tetragonal Ni4Y2MgSi3 (P-4m2), +1.5% biaxial strain parallel to (110)
functional: GGA-PBEsol
density of states within about 0.2 eV of the Fermi level: 0.678 states/eV per atom
energy relative to the unstrained cell: 4.123 meV/atom
mean in-plane stress, positive in tension: 2.879 GPa

Ge2MnTe4 (R-3m)
functional: DFT-LDA
density of states within about 0.2 eV of the Fermi level: 0.555 states/eV per atom
spin polarisation near the Fermi level: 13.84 %
largest spin moment on one atom: 3.264 μB

monoclinic ZnCu2Si2 (C2/m), -1% biaxial strain parallel to (001)
functional: GGA-PBEsol
density of states within about 0.2 eV of the Fermi level: 0.272 states/eV per atom
mean in-plane stress, positive in tension: -0.570 GPa

orthorhombic Pt2SrBaGe6 (Amm2)
functional: GGA-PBEsol
remark: doubtful
density of states within about 0.2 eV of the Fermi level: 0.319 states/eV per atom

monoclinic Sn2Ag3Cu3Sb2 (Pm)
functional: HSE
remark: doubtful
density of states within about 0.2 eV of the Fermi level: 0.337 states/eV per atom

hexagonal zirconium monoxide, 15 GPa
functional: HSE12s
density of states within about 0.2 eV of the Fermi level: 0.017 states/eV per atom

rhombohedral CrMn2GeS6 (R3), +1.5% strain applied along the [0001] axis
functional: r²SCAN
density of states within about 0.2 eV of the Fermi level: 0.211 states/eV per atom
spin polarisation near the Fermi level: 40.72 %
largest spin moment on one atom: 3.640 μB

tetragonal FeNi3 (I4/mmm), in the Ni3Sn lattice
functional: GGA-PBEsol
density of states within about 0.2 eV of the Fermi level: 1.154 states/eV per atom
mean Fermi velocity: 2.251 10⁵ m/s
spin polarisation near the Fermi level: -68.89 %
shear modulus (Hill average): 59.81 GPa
Young's modulus (Hill average): 147.8 GPa
elastic constant C11: 147.9 GPa